Computed values

crystal	case	functional	remark	binding energy (positive if bound) relative to a free NH radical (charge +1 before and after) [eV]
near-interface O vacancy with incorporated NH in model 2 of the a-SiO2/a-InGaZnO4 stack	1.7 Å deep in a-SiO2, measured from interface 1	HSE	one site in one model; a nearby site is lower; a lower state of another sort isn't counted; includes a wider rearrangement of the stack; not checked against measurements	5.41